RPBE predicts that H at the coincidence interface of Rh(111) with TiN(001) (one solute atom per 1.00 nm², matched at 16:11 surface cells, rotated by 4.3°, TiN strained by 2.4% and -0.8%) (remark: the same calculation in r2SCAN missed its lab check; an idealized interface, with no sites tried inside the TiN) has a Rice-Wang strengthening energy per solute atom (positive = strengthening, negative = embrittling), solute remaining on the TiN surface of 0.30 eV. r²SCAN predicts that Sb on a Si site at the Σ5 (210)[001] symmetric tilt grain boundary of CaF2-type NiSi2 (1 solute atom per 1.30 nm²) (remark: not checked against measurements; the cut leaves faces that lie above the crystal's plain ones) has a free-surface minus interface segregation energy per solute atom (Rice-Wang, negative = embrittling), with the most stable site on either fracture surface of -1.46 eV, an areal change in separation energy caused by the solute, for the most favorable site on either fracture surface of -0.18 J/m2 and a fracture-surface segregation energy, lowest over the sites of both surfaces, relative to substitutional solute in bulk NiSi2 (negative = attractive) of -2.96 eV. GGA-PBEsol gives interstitially dissolved H at the [001] symmetric tilt Σ5 (310) boundary in CsCl-type IrAl (1 solute atom per 0.85 nm²) (remark: not checked against measurements) a Rice-Wang embrittlement energy per solute atom, signed negative for embrittlers and positive for cohesion enhancers, solute not redistributed after cleavage of -0.69 eV. RPBE gives Al at the coincidence boundary between Mo (110) and 3C-SiC (111) terminated by Si (one solute per 0.84 nm² of interface, lattice-matched at 6:5 surface cells with a 19.5° twist, mismatch strain of 2.3% and 0.2% taken up by SiC) (remark: the same calculation in r2SCAN missed its lab check; an idealized interface, with no sites tried inside the SiC; includes a transfer of charge that parted faces wouldn't have) a Rice-Wang strengthening energy per solute atom (positive = strengthening, negative = embrittling), solute remaining on the SiC surface of -0.94 eV. GGA-PBEsol predicts that Si substituting for Al at the coincidence interface of NiAl(110) with bcc Ta(110) (interfacial solute density of one atom per 0.70 nm², 2:3 surface cells in coincidence at 0°, tantalum layer strained by 0.1% and 0.1%) (remark: the same calculation in r2SCAN missed its lab check; an idealized interface, with no sites tried inside the Ta; the conductor would break within itself first) has a Rice-Wang strengthening energy per solute atom (positive = strengthening, negative = embrittling), solute remaining on the NiAl surface of 0.09 eV. RPBE predicts that Sn segregant at the N-terminated Cu(111)/TiN(111) coincidence interface (one solute per 0.66 nm² of interface, lattice-matched at 4:3 surface cells with a 30° twist, mismatch strain of -2.4% and -2.4% taken up by TiN) (remark: the same calculation in r2SCAN missed its lab check; an idealized interface, with no sites tried inside the TiN) has a Rice-Wang change in work of separation per solute atom, solute on the Cu fracture surface (negative if embrittling) of -1.20 eV. RPBE predicts that interstitial H at the (112)[1-10] symmetric tilt grain boundary in C11b MoSi2 (one solute atom per 0.82 nm²) (remark: not checked against measurements) has a free-surface minus interface segregation energy per solute atom (Rice-Wang, negative = embrittling), with the most stable site on either fracture surface of -0.47 eV. GGA-PBEsol predicts that Cl substituting for Si at the Σ9 (221)[1-10] symmetric tilt grain boundary in fluorite CoSi2 (1 solute atom per 1.27 nm²) (remark: not checked against measurements) has a free-surface minus interface segregation energy per solute atom (Rice-Wang, negative = embrittling), with the most stable site on either fracture surface of -2.39 eV.